compound  symmetry  system  functional  remark  width-normalized ballistic conductance [G₀/nm]  ballistic electrical conductance divided by cross-section area [×10¹⁵ S/m²]  ballistic G/A as a fraction of the bulk value  σ/σ_bulk in the constant relaxation time approximation with τ = τ_bulk
cobalt disilicide  Fm-3m, #225  unsupported (111) film with a thickness of 0.92 nm, made, 9 atomic planes, Si termination top and bottom, bulk-truncated d12(Si–Co) = 0.77 Å, 300 K, I ∥ [1-21]  RPBE on rescaled r²SCAN geometries  not checked against measurements  11.5  0.959  1.20  0.747